Computed values

We ran PBEsol on r2SCAN geometries on the recoil ejection of H2O from the surface of initially bare amorphous HfO2, then with 5.0 HBr per nm² added (H2O with 1 O-Hf bond to the surface given a translational kick straight out along the normal, its O starting 3.60 Å under the highest atom, in a 1.19 nm² cell at 0 K) (remark: not checked against measurements; a learned potential made the glass) and found that its frozen-geometry removal energy E_rem of neutral H2O is 1.54 eV. When the recoil ejection of F from the surface of initially bare MgO(100), with O replaced by 2 F at 5.7 per nm² (F knocked outward at 0° to the surface normal, no atom higher, 3 F-Mg bonds to the substrate, 1.41 nm² supercell at 0 K) is calculated with PBEsol on r2SCAN geometries (remark: not checked against measurements), the unrelaxed removal energy of neutral F (all atoms fixed) is 7.76 eV.